Simulation summary

Rb2NiBr4Cl2(101) slab in I4/mmm, slab thickness = 5.8 Å by HSE (remark: doubtful: this k-mesh is coarse for a metal) => ionization potential 6.74 eV
Hf2Zr6ON in Fm-3m by HSE => cell volume per atom 18.6 Å^3/atom